Task: estimate the r²SCAN result for Mg3RhAu2Ga3 (space group P-62m).
Answer: absorption cross section per unit volume of a small sphere in water from 400 to 700 nm 18 μm²/μm³ and absorption cross section per unit volume of a small sphere in water from 700 to 1350 nm 3.5 μm²/μm³

Q: What does r²SCAN give for orthorhombic intermetallic La3YNi4 (space group Pmm2)?
A: The absorption cross section per unit volume of a small sphere in water from 400 to 700 nm is 16 μm²/μm³ and the absorption cross section per unit volume of a small sphere in water from 700 to 1350 nm is 5.4 μm²/μm³.

Task: estimate the r²SCAN result for Ba2Pt6AlGe (space group C2/m).
Answer: absorption cross section per unit volume of a small sphere in water from 400 to 700 nm 14 μm²/μm³ and absorption cross section per unit volume of a small sphere in water from 700 to 1350 nm 5.6 μm²/μm³

Task: estimate the r²SCAN result for orthorhombic Ge1 Pt1 Si1 Sr1 (space group Cmcm).
Answer: absorption cross section per unit volume of a small sphere in water from 400 to 700 nm 21 μm²/μm³ and absorption cross section per unit volume of a small sphere in water from 700 to 1350 nm 8.8 μm²/μm³

Q: What does r²SCAN give for tetragonal intermetallic TaRu2Zn (space group P4/mmm)?
A: The absorption cross section per unit volume of a small sphere in water from 400 to 700 nm is 7.7 μm²/μm³ and the absorption cross section per unit volume of a small sphere in water from 700 to 1350 nm is 5.4 μm²/μm³.

Q: What does r²SCAN give for tetragonal intermetallic MgAg5In2 (space group I4/mmm)?
A: The absorption cross section per unit volume of a small sphere in water from 400 to 700 nm is 18 μm²/μm³ and the absorption cross section per unit volume of a small sphere in water from 700 to 1350 nm is 2.0 μm²/μm³.

Q: What does r²SCAN give for TiTa2P (space group Cmcm)?
A: The absorption cross section per unit volume of a small sphere in water from 400 to 700 nm is 12 μm²/μm³ and the absorption cross section per unit volume of a small sphere in water from 700 to 1350 nm is 4.2 μm²/μm³.

Q: What does r²SCAN give for tetragonal As1 S1 Th1 (space group P4/nmm)?
A: The absorption cross section per unit volume of a small sphere in water from 400 to 700 nm is 19 μm²/μm³ and the absorption cross section per unit volume of a small sphere in water from 700 to 1350 nm is 6.6 μm²/μm³.

Q: What does r²SCAN give for LaAu4Ge2 (space group P42/mnm)?
A: The absorption cross section per unit volume of a small sphere in water from 400 to 700 nm is 16 μm²/μm³ and the absorption cross section per unit volume of a small sphere in water from 700 to 1350 nm is 4.8 μm²/μm³.

Q: What does r2SCAN+rVV10 give for Zr2SiAsTe2 (space group P-4m2)?
A: The absorption cross section per unit volume of a small sphere in water from 400 to 700 nm is 9.1 μm²/μm³ and the absorption cross section per unit volume of a small sphere in water from 700 to 1350 nm is 6.6 μm²/μm³.

Q: What does r2SCAN+rVV10 give for monoclinic S1 Se1 Ti1 (space group P2_1/m)?
A: The absorption cross section per unit volume of a small sphere in water from 400 to 700 nm is 16 μm²/μm³ and the absorption cross section per unit volume of a small sphere in water from 700 to 1350 nm is 3.6 μm²/μm³.

Q: What does r²SCAN give for Sc3Cu8Ag (space group P3m1)?
A: The absorption cross section per unit volume of a small sphere in water from 400 to 700 nm is 20 μm²/μm³ and the absorption cross section per unit volume of a small sphere in water from 700 to 1350 nm is 5.3 μm²/μm³.